Calculated properties

a-InGaZnO4 (cooling rate 270 K/ps), O atom (bonded to 1 In, 1 Ga and 1 Zn; 3.64 Å from the defect) at an O vacancy (charge 0; the missing O was bonded to 2 In and 1 Zn; nearest metals Zn at 1.7 Å, In at 1.9 Å, In at 2.4 Å, Zn at 2.9 Å and Zn at 3.1 Å)
functional: LAK on r²SCAN geometries
remark: such values missed their lab check; a learned potential made the glass; the sign means little, as η is near 1
C_Q (e²qQ/h) of ¹⁷O: 4.27 MHz

hydroxylated low-cristobalite SiO2(101) with 4.9 non-geminal silanols per nm², etch step (*NH)(*O)2SiF + H(g) → (*O)2SiHF + *NH• (H• breaking the Si-N back bond, from the Si side; NH in place of one of the site's O neighbours), 1.63 nm² surface cell
functional: HSE06-D3(BJ)//r²SCAN+rVV10
remark: this method missed its lab check on barriers; semilocal DFT tends to lower or remove radicals' barriers; the saddle may be that of another motion
activation barrier relative to the adsorbed state: 1.74 eV
transition-state energy vs. reactants at infinite separation: 1.70 eV
overall barrier (largest rise from any state to a later one): 1.74 eV